First-principles data

compound & symmetry & case & method & remark & result \\
\hline
Ba3La2(CO3)5F2 & C2/m & - & r2SCAN & - & rms displacement of Ba along the a axis at 298 K 0.096 Å; rms displacement u_rms of Ba along [010] at T = 298 K 0.100 Å; u_rms,∥c(Ba, 298 K) 0.092 Å; rms displacement of La along the a axis at 298 K 0.076 Å; rms displacement u_rms of La along [010] at T = 298 K 0.073 Å; u_rms,∥c(La, 298 K) 0.080 Å \\
Y-Mg-Pd compound YMg2Pd5 & I4/mmm, tetragonal & - & r2SCAN & - & energy of the highest-frequency phonon mode 43 meV \\
cesium hexafluoroantimonate (CsSbF6) & R-3, rhombohedral & - & r2SCAN & - & frequency of the strongest IR mode 633 cm⁻¹; band strength A of the most intense IR absorption 546 km/mol; total IR intensity 1242 km/mol; frequency of the highest polar LO mode 674 cm⁻¹ \\
barium selenite (BaSeO3) & P2_1/m, monoclinic & holes & HSE06 + SOC & - & S (900 K, doping 1e+18 cm⁻³) 776 μV/K; S (900 K, doping 1e+19 cm⁻³) 577 μV/K; S (900 K, doping 1e+20 cm⁻³) 380 μV/K; S (900 K, doping 1e+21 cm⁻³) 187 μV/K \\
Y4C7 (yttrium carbide) & P2_1/c, monoclinic & holes & r2SCAN + SOC & The undoped crystal's own electrons and holes change the coefficient by 10 μV/K or more up to 10¹⁹ per cm³ at 300 K, up to 10²⁰ at 600 K and up to 10²⁰ at 900 K, and the second set's often at heavier doping and lower temperature too. Those values, of which some even have their sign reversed, hang on the gap, and on giving electrons and holes the same relaxation time. r2SCAN usually makes a gap too narrow. HSE06 gives these bands a gap of 0.33 eV & S (900 K, doping 1e+18 cm⁻³) -43 μV/K; S (900 K, doping 1e+19 cm⁻³) -24 μV/K; S (900 K, doping 1e+20 cm⁻³) 118 μV/K; S (900 K, doping 1e+21 cm⁻³) 102 μV/K \\
γ-tellurium dioxide & - & conduction electrons & r2SCAN + SOC & - & S (900 K, doping 1e+18 cm⁻³) -689 μV/K; S (900 K, doping 1e+19 cm⁻³) -491 μV/K; S (900 K, doping 1e+20 cm⁻³) -297 μV/K; S (900 K, doping 1e+21 cm⁻³) -126 μV/K \\
wurtzstannite copper zinc germanium sulfide & - & holes & HSE06 + SOC & - & S (600 K, doping 1e+18 cm⁻³) 599 μV/K; S (600 K, doping 1e+19 cm⁻³) 402 μV/K; S (600 K, doping 1e+20 cm⁻³) 220 μV/K; S (600 K, doping 1e+21 cm⁻³) 104 μV/K \\
CaTe2F10 & C2/c, monoclinic & holes & r2SCAN + SOC & The holes are so heavy that they may hop rather than move in bands, which the calculation assumes & S (600 K, doping 1e+18 cm⁻³) 801 μV/K; S (600 K, doping 1e+19 cm⁻³) 602 μV/K; S (600 K, doping 1e+20 cm⁻³) 405 μV/K; S (600 K, doping 1e+21 cm⁻³) 216 μV/K \\